Computed values

Hf-site-substituted SrHfO$_{3}$ in the perovskite structure (1 Ge per 8 f.u.), R-3, cell relaxed at zero pressure by HSE06 on r²SCAN+rVV10 geometries (remark: not checked against measurements; functionals give different space groups) -> computed band gap 5.84 eV
anatase TiO$_{2}$:Bi,F (1 Bi replacing Ti, 1 F replacing O, 16-formula-unit cell), most stable of the configurations tested, unstressed, P1 space group by DD-PBE0 on r²SCAN+rVV10 geometries (remark: not checked against measurements; functionals give different space groups) -> computed band gap 2.61 eV
SnSSe/ZrSe$_{2}$ heterobilayer (top/bottom) in AbC/BaC stacking, upper layer Se-Sn-S bottom to top, stacking listed bottom to top, anions in uppercase, layers strained to a common in-plane lattice constant by HSE06 on r²SCAN+rVV10 geometries (remark: not checked against measurements) -> computed band gap 1.01 eV
(11-20) 180° domain wall in R3c LiNbO$_{3}$, the Y wall by HSE06 on r²SCAN+rVV10 geometries (remark: not checked against measurements) -> computed band gap (of a single domain, on the supercell's k-mesh) 5.01 eV, computed band gap (with the walls, on the supercell's k-mesh) 4.52 eV, E$_{VBM}$ − E$_{VBM}$(single domain) 0.08 eV, conduction band minimum relative to that of a single domain -0.41 eV
RP Sr$_{5}$Ti$_{4}$O$_{13}$ with 2 Al substituted for Ti and 1 O vacancy in a 2-formula-unit cell, most stable of the configurations tested, unstressed, C2 space group by DD-PBE0 on r²SCAN+rVV10 geometries (remark: not checked against measurements) -> computed band gap 3.14 eV
polar orthorhombic (Pca21) HfO2 with Gd on 6.25% of the cation sites and compensating vacancies on 1.56% of the O sites, (111) film at -2% biaxial strain, one quasi-random Hf30Gd2O63 cell, lowest unconstrained path found for polarization reversal in 32 formula units by HSE06 on r²SCAN+rVV10 geometries (remark: 4f levels left out) -> computed band gap (at the transition state) 4.85 eV
antipolar Pbca-HfO$_{2}$ with 6.25% of the host cations replaced by lanthanum and 1.56% of the oxygen sites left vacant to compensate, -2% biaxial strain relative to the polar phase's (111) plane, lowest-energy orientation for this phase, one Hf$_{30}$La$_{2}$O$_{63}$ SQS cell by LDA (remark: not checked against measurements) -> computed band gap (counting any defect levels) 3.44 eV
antipolar Pbca-Hf$_{0.5}$Zr$_{0.5}$O$_{2}$ with 12.5% of the host cations replaced by gadolinium and 3.12% of the oxygen sites left vacant to compensate, +2% biaxial strain relative to the polar phase's (001) plane, lowest-energy orientation for this phase, one Hf$_{14}$Zr$_{14}$Gd$_{4}$O$_{62}$ SQS cell by HSE06 on r²SCAN+rVV10 geometries (remark: not checked against measurements; 4f levels left out) -> computed band gap (counting any defect levels) 5.32 eV
α-PbO2-type TiO2 with 4 P for Ti and 1 Ti vacancy in 12 formula units, lowest arrangement found, stress-free, space group P1 by HSE06 on r²SCAN+rVV10 geometries (remark: not checked against measurements; the α-PbO2-type cell is probably only metastable; the α-PbO2-type cell is partly reconstructed; the α-PbO2-type cell's phonons weren't tested) -> computed band gap 4.27 eV
magnesium- and tungsten-codoped wurtzite AlN, with 37.5% and 12.5% of cation sites occupied, respectively, zero pressure, single Al$_{24}$Mg$_{18}$W$_{6}$N$_{48}$ SQS realization, lowest switching path found with all atoms free to move independently, 48 f.u. by HSE06 on r²SCAN+rVV10 geometries (remark: a structure has almost no gap, so the k-mesh may be too coarse) -> computed band gap (at the transition state) 0.43 eV
antipolar Pbca-HfO$_{2}$ with 6.25% of the host cations replaced by yttrium and 1.56% of the oxygen sites left vacant to compensate, +1% biaxial strain relative to the polar phase's (001) plane, lowest-energy orientation for this phase, one Hf$_{30}$Y$_{2}$O$_{63}$ SQS cell by HSE06 on r²SCAN+rVV10 geometries (remark: not checked against measurements) -> computed band gap (counting any defect levels) 5.49 eV
tetragonal (P42/nmc) ZrO2 with Na on 6.25% of the cation sites and compensating vacancies on 4.69% of the O sites, stress-free, one quasi-random Zr30Na2O61 cell by HSE06 (remark: not checked against measurements; the tetragonal cell is distorted, and is tetragonal only on average) -> computed band gap (counting any defect levels) 5.60 eV
zinc- and hafnium-codoped wurtzite AlN, with 16.7% and 16.7% of cation sites occupied, respectively, (0001)-oriented film at -2% epitaxial strain, biaxial, one Al$_{32}$Zn$_{8}$Hf$_{8}$N$_{48}$ special quasirandom structure, uniform switching through the hexagonal layered (h-BN-type) phase by HSE06 on r²SCAN+rVV10 geometries -> computed band gap (at the transition state) 2.47 eV
polar orthorhombic (Pca21) ZrO2 with Y on 6.25% of the cation sites and Mo on 3.12% of the cation sites, stress-free, one quasi-random Zr29Y2MoO64 cell by HSE06 on r²SCAN+rVV10 geometries (remark: not checked against measurements) -> computed band gap (counting any defect levels) 3.21 eV
HfO$_{2}$:(Mg,W) in the polar Pca2₁ phase, on 3.12% and 3.12% of cation sites respectively, σ = 0, Hf$_{30}$MgWO$_{64}$ SQS (one configuration), homogeneous P reversal through P4_2/nmc by HSE06 on r²SCAN+rVV10 geometries (remark: the tetragonal structure is no minimum here, so the path may pass by others) -> computed band gap (at the transition state) 4.10 eV
2L In$_{2}$Te$_{3}$ (α-In$_{2}$Se$_{3}$ type, fourfold sides inward, AcBbA BcCaB), sites labeled bottom to top, uppercase for anions and lowercase for cations by optB86b-vdW (remark: not checked against measurements; a layer's own planes slip at some shifts, so it may keep its form only by symmetry) -> computed band gap 0.38 eV
antipolar o-ZrO$_{2}$ (Pbca) with Ce substituted at 12.5% of the cation sites, -2% biaxial strain relative to the polar phase's (111) plane, lowest-energy orientation for this phase, one Zr$_{28}$Ce$_{4}$O$_{64}$ SQS cell by HSE06 on r²SCAN+rVV10 geometries (remark: not checked against measurements) -> computed band gap (counting any defect levels) 4.07 eV
wurtzite ZnO:Sc with 12.5% cation-site substitution and 6.25% of cation sites vacant for charge compensation, fully relaxed, one Zn$_{39}$Sc$_{6}$O$_{48}$ SQS, uniform switching through the layered hexagonal (P6_3/mmc) structure by HSE06 on r²SCAN+rVV10 geometries -> computed band gap (at the transition state) 3.09 eV
polar orthorhombic (Pca21) ZrO2 with N on 3.12% of the anion sites and Cl on 3.12% of the anion sites, stress-free, Zr32O60N2Cl2 cell, lowest unconstrained path found for polarization reversal in 32 formula units by HSE06 on r²SCAN+rVV10 geometries -> computed band gap (at the transition state) 4.86 eV
Zn-Zr co-doped h-BN-like AlN (8.33% Zn, 8.33% Zr of cation sites), constrained to be planar, ε$_{xx}$ = ε$_{yy}$ = -3% referred to the wurtzite phase's (0001) plane, one SQS realization, Al$_{40}$Zn$_{4}$Zr$_{4}$N$_{48}$ by r²SCAN+rVV10 (remark: the same calculation in HSE06 missed its lab check) -> computed band gap (counting any defect levels) 2.40 eV
gallium- and lanthanum-codoped wurtzite AlN, with 12.5% and 12.5% of cation sites occupied, respectively, fully relaxed, one Al$_{36}$Ga$_{6}$La$_{6}$N$_{48}$ SQS, uniform switching through the layered hexagonal (P6_3/mmc) structure by HSE06 on r²SCAN+rVV10 geometries -> computed band gap (at the transition state) 2.86 eV
AP-AlS/PtS$_{2}$ with GaSe-type AlS above PtS$_{2}$, AbC AccA stacking, stacking listed bottom to top, anions in uppercase, layers strained to a common in-plane lattice constant by r²SCAN+rVV10 (remark: not checked against measurements) -> computed band gap 1.71 eV
zinc-doped ZrO$_{2}$ in the polar Pca2_1 phase, Zn on 3.12% of cation sites with compensating V_O on 1.56% of O sites, (001) film, equibiaxial strain +2%, one SQS realization, cell contents Zr$_{31}$ZnO$_{63}$ by r²SCAN (remark: not checked against measurements) -> computed band gap (counting any defect levels) 3.89 eV
Zn-Zr co-doped h-BN-like AlN (16.7% Zn, 16.7% Zr of cation sites), constrained to be planar, ε$_{xx}$ = ε$_{yy}$ = -3% referred to the wurtzite phase's (0001) plane, one SQS realization, Al$_{32}$Zn$_{8}$Zr$_{8}$N$_{48}$ by LDA (remark: the same calculation in HSE06 missed its lab check) -> computed band gap (counting any defect levels) 1.61 eV
monoclinic (P21/c) HfO2 with La on 6.25% of the cation sites and Nb on 6.25% of the cation sites, clamped to the polar phase's (001) plane at -2% biaxial strain, in its own lowest orientation, one quasi-random Hf28La2Nb2O64 cell by HSE06 on r²SCAN+rVV10 geometries (remark: not checked against measurements) -> computed band gap (counting any defect levels) 4.56 eV
layered Ruddlesden-Popper perovskite Ba$_{4}$Zr$_{3}$O$_{10}$, I4/mmm film in (001) orientation, strained 0% along both in-plane directions by HSE06 on r²SCAN+rVV10 geometries (remark: not checked against measurements) -> computed band gap 4.72 eV
HfO$_{2}$ (monoclinic, P21/c) with an Se anion-site fraction of 3.12%, Hf$_{32}$O$_{62}$Se$_{2}$ supercell, cell shape and volume relaxed to zero stress by HSE06 (remark: not checked against measurements) -> computed band gap (counting any defect levels) 4.04 eV
antipolar Pbca-ZrO$_{2}$ with 12.5% of the host cations replaced by terbium and 3.12% of the oxygen sites left vacant to compensate, zero external stress, random alloy modelled by one Zr$_{28}$Tb$_{4}$O$_{62}$ SQS by HSE06 on r²SCAN+rVV10 geometries (remark: not checked against measurements; 4f levels left out) -> computed band gap (counting any defect levels) 5.21 eV
antipolar orthorhombic (Pbca) HfO2 with Ce on 12.5% of the cation sites, clamped to the polar phase's (001) plane at +2% biaxial strain, in its own lowest orientation, one quasi-random Hf28Ce4O64 cell by HSE06 on r²SCAN+rVV10 geometries (remark: not checked against measurements) -> computed band gap (counting any defect levels) 3.86 eV
polar o-ZrO$_{2}$ with 6.25% of the cations replaced by Sn, -2% biaxial strain relative to the polar phase's (111) plane, lowest-energy orientation for this phase, one Zr$_{30}$Sn$_{2}$O$_{64}$ SQS cell by PBEsol (remark: not checked against measurements) -> computed band gap (counting any defect levels) 3.64 eV
In-Gd co-doped h-BN-like AlN (4.17% In, 4.17% Gd of cation sites), constrained to be planar, zero external stress, random alloy modelled by one Al$_{44}$In$_{2}$Gd$_{2}$N$_{48}$ SQS by HSE06 on r²SCAN+rVV10 geometries (remark: this method missed its lab check; 4f levels left out) -> computed band gap (counting any defect levels) 3.97 eV
polar orthorhombic (Pca21) Hf0.5Zr0.5O2 with La on 3.12% of the cation sites, Gd on 3.12% of the cation sites and compensating vacancies on 1.56% of the O sites, stress-free, one quasi-random Hf15Zr15LaGdO63 cell, lowest unconstrained path found for polarization reversal in 32 formula units by HSE06 on r²SCAN+rVV10 geometries (remark: 4f levels left out) -> computed band gap (at the transition state) 5.51 eV